compound & system & functional & remark & lg(A/s⁻¹) for the forward reaction of the adsorbed reactant, T = 250 °C & log10 of the first-order rate constant for reaction of the adsorbed species, in s⁻¹, at 250 °C \\
\hline
amorphous HfO2 with 6.7 OH per nm² & reaction O-[C3H9Si]* + Hf(NO3)4 → O-Hf(NO3)3* + [C3H9Si]NO3 at a full inhibitor layer of (dimethylamino)trimethylsilane (bound by SiMe3(NMe2) + H* → SiC3H9* + C2H7N; 2.5 per nm²), 1.19 nm² cell, gas at 10 Pa & transition-state theory on r2SCAN+rVV10 & not checked against measurements; one patch of a glass that a learned potential made; with estimated vibrations & 10.1 & -8.0 \\